Computed values

[LAK] MnBeGeSiAs4 (space group I-4) (remark: doubtful: it includes the strain energy of another functional's geometry): alloy formation enthalpy from the I-4 parent compounds Be2GeSiAs4 and Mn2GeSiAs4 = 35.05 meV atom⁻¹